DFT results

crystal; space group; system; theory; result
diamond cubic Si; Fd-3m; Al on Si's site next to a vacancy of Si, charge -2, spin 1/2, about C2h symmetry, nucleus: Si with 4 Si at 2.36 to 2.39 Å, 4.02 Å from the atom with the most spin, mean of 4 alike; HSE06; "site spin magnetisation (Voronoi-cell integration) 0.009 electrons; l = 0 projected spin population in the atom's PAW sphere 0.001 electrons; net p-electron spin within the atom's projector augmented-wave sphere 0.004 electrons"
4H-silicon carbide; P6_3mc, #186; Ni in an interstitial position (Ni(i)), 4H polytype, charge +1, spin 1/2, about Cs symmetry, nucleus: Si with 4 C at 1.85 to 2.06 Å and 1 Ni at 2.22 Å, 2.22 Å from the atom with the most spin, mean of 2 alike; DD-PBE0 on HSE06 geometries; site spin magnetisation (Voronoi-cell integration) 0.004 electrons